DFT results

A surface O atom (bonded to 2 Zn, and to Si of the adsorbate; 0.5 Å above the adsorbate-free surface's top heavy atom) beside the adsorbed product of the step SiH3* → SiH2* + H* (earlier: SiH3(NiPr2) dissociates at its bond to NiPr2) on bare wurtzite ZnO(10-10) surface (adsorbed at an areal density of 0.75/nm²) was studied in r2SCAN+rVV10 (remark: the product may have lower forms), where its minimum O–Zn bond length equals 1.99 angstrom, its longest O–Zn bond length equals 2.03 angstrom and its surface–adsorbate O–Si bond length equals 1.67 angstrom.